## H-transfer step from adsorbed CHCHCHCHCCH to the Mo(111) surface, CHCHCHCHCCH* → CHCCHCHCCH* + H*
harmonic transition-state theory on r2SCAN+rVV10//rev-vdW-DF2 results
remark: the same calculation in rev-vdW-DF2 missed its lab check on barriers
log10 of the forward rate constant in s⁻¹ at 200 °C: 12.8
log10 of the forward rate constant in s⁻¹ at 300 °C: 12.8
log10 of the forward rate constant in s⁻¹ at 400 °C: 12.8
lg(k_rev/s⁻¹) at 300 °C, site-normalised, unit coverages: 1.5

## SiHOC(CH3)(CHC(CH3)(O))_ad → acac_ad + SiH_ad on CoSi2(111) (Si termination), acac: acetylacetonate
harmonic transition-state theory on r2SCAN+rVV10//rev-vdW-DF2 results
remark: the same calculation in rev-vdW-DF2 missed its lab check on barriers; the barrier may be too low, as DFT didn't follow the whole path
log10 of the forward rate constant in s⁻¹ at 200 °C: -0.4
log10 of the forward rate constant in s⁻¹ at 300 °C: 2.0
log10 of the forward rate constant in s⁻¹ at 400 °C: 3.7
lg(k_rev/s⁻¹) at 300 °C, site-normalised, unit coverages: 2.6

## the reaction SiH2F* → SiH2* + F* on Si-terminated C49-TiSi2(021) (axes a < c < b)
harmonic transition-state theory on r2SCAN+rVV10//rev-vdW-DF2 results
remark: the same calculation in rev-vdW-DF2 missed its lab check on barriers
log10 of the forward rate constant in s⁻¹ at 200 °C: 3.2
log10 of the forward rate constant in s⁻¹ at 300 °C: 4.8
log10 of the forward rate constant in s⁻¹ at 400 °C: 5.9
lg(k_rev/s⁻¹) at 300 °C, site-normalised, unit coverages: 4.6

## splitting of chemisorbed COH into adsorbed CO and a hydrogen adatom on Si-terminated MoSi2(112) with the tetragonal structure
harmonic transition-state theory on r2SCAN+rVV10//rev-vdW-DF2 results
remark: the same calculation in rev-vdW-DF2 missed its lab check on barriers
log10 of the forward rate constant in s⁻¹ at 200 °C: 3.8
log10 of the forward rate constant in s⁻¹ at 300 °C: 5.4
log10 of the forward rate constant in s⁻¹ at 400 °C: 6.5
lg(k_rev/s⁻¹) at 300 °C, site-normalised, unit coverages: 1.2

## F-transfer step from adsorbed SiHF3 to the Ir(111) surface, SiHF3* → SiHF2* + F*
harmonic transition-state theory on r2SCAN+rVV10//rev-vdW-DF2 results
remark: the same calculation in rev-vdW-DF2 missed its lab check on barriers; it probably has a faster way to split
log10 of the forward rate constant in s⁻¹ at 200 °C: 2.1
log10 of the forward rate constant in s⁻¹ at 300 °C: 3.8
log10 of the forward rate constant in s⁻¹ at 400 °C: 4.9
lg(k_rev/s⁻¹) at 300 °C, site-normalised, unit coverages: 8.9
base-10 logarithm of the reactive sticking coefficient at 300 °C: -8.7

## bond scission in CH2C(C)CH2* to give CH2CC* and CH2* on a β-Mo2N(001) slab terminated by Mo and N atoms
harmonic transition-state theory on r2SCAN+rVV10//rev-vdW-DF2 results
remark: the same calculation in rev-vdW-DF2 missed its lab check on barriers; the program warned about an electronic state
log10 of the forward rate constant in s⁻¹ at 200 °C: -3.1
log10 of the forward rate constant in s⁻¹ at 300 °C: -0.2
log10 of the forward rate constant in s⁻¹ at 400 °C: 1.9
lg(k_rev/s⁻¹) at 300 °C, site-normalised, unit coverages: 0.6

## the reaction AlHCl2* → AlCl2* + H* on Al-terminated Al3Ti(110)
harmonic transition-state theory on optB88-vdW//rev-vdW-DF2 results
remark: the same calculation in rev-vdW-DF2 missed its lab check on barriers
log10 of the forward rate constant in s⁻¹ at 200 °C: 9.6
log10 of the forward rate constant in s⁻¹ at 300 °C: 10.3
log10 of the forward rate constant in s⁻¹ at 400 °C: 10.8
lg(k_rev/s⁻¹) at 300 °C, site-normalised, unit coverages: 10.3
base-10 logarithm of the reactive sticking coefficient at 300 °C: 0.0

## the reaction AlBr2I* → AlBrI* + Br* on Al-terminated γ-TiAl(110)
harmonic transition-state theory on r2SCAN+rVV10//rev-vdW-DF2 results
remark: the same calculation in rev-vdW-DF2 missed its lab check on barriers; the slab's lower magnetic state isn't used
log10 of the forward rate constant in s⁻¹ at 200 °C: 11.5
log10 of the forward rate constant in s⁻¹ at 300 °C: 11.7
log10 of the forward rate constant in s⁻¹ at 400 °C: 11.8
lg(k_rev/s⁻¹) at 300 °C, site-normalised, unit coverages: 11.7
base-10 logarithm of the reactive sticking coefficient at 300 °C: 0.0

## H-transfer step from adsorbed (CH3)3CNH2 to the Cu(111) surface, (CH3)3CNH2* → CH3C(CH2)(CH3)NH2* + H*
harmonic transition-state theory on rev-vdW-DF2 results
remark: this method missed its lab check on barriers
log10 of the forward rate constant in s⁻¹ at 200 °C: -1.8
log10 of the forward rate constant in s⁻¹ at 300 °C: 0.7
log10 of the forward rate constant in s⁻¹ at 400 °C: 2.4
lg(k_rev/s⁻¹) at 300 °C, site-normalised, unit coverages: 7.3
base-10 logarithm of the reactive sticking coefficient at 300 °C: -8.9

## reaction cyclo[CH2CHCHCHCHCH]* → C6H6* + H* on Rh(111) precovered with 7.9 CO per nm², A = 1.01 nm²
harmonic transition-state theory on optB88-vdW//rev-vdW-DF2 results
remark: the same calculation in rev-vdW-DF2 missed its lab check on clean surfaces' barriers
log10 of the forward rate constant in s⁻¹ at 200 °C: 9.7
log10 of the forward rate constant in s⁻¹ at 300 °C: 10.3
log10 of the forward rate constant in s⁻¹ at 400 °C: 10.7
lg(k_rev/s⁻¹) at 300 °C, site-normalised, unit coverages: 4.4

## the reaction SiIOC(CH3)(CHC(CH3)(O))* → SiOC(CH3)(CHC(CH3)(O))* + I* on Si-terminated PtSi(011) (axes b < a < c)
harmonic transition-state theory on r2SCAN+rVV10//rev-vdW-DF2 results
remark: the same calculation in rev-vdW-DF2 missed its lab check on barriers
log10 of the forward rate constant in s⁻¹ at 200 °C: 8.5
log10 of the forward rate constant in s⁻¹ at 300 °C: 9.2
log10 of the forward rate constant in s⁻¹ at 400 °C: 9.7
lg(k_rev/s⁻¹) at 300 °C, site-normalised, unit coverages: 9.2

## reaction Ta((CH3)3CN)(N(CH3)2)3(NH3)* → Ta((CH3)3CN)(N(CH3)2)3(NH2)* + H* on N-terminated ε-TaN(10-11)
harmonic transition-state theory on rev-vdW-DF2 results
remark: this method missed its lab check on barriers; further bonds break past the saddle
log10 of the forward rate constant in s⁻¹ at 200 °C: 10.6
log10 of the forward rate constant in s⁻¹ at 300 °C: 11.1
log10 of the forward rate constant in s⁻¹ at 400 °C: 11.4
lg(k_rev/s⁻¹) at 300 °C, site-normalised, unit coverages: -5.6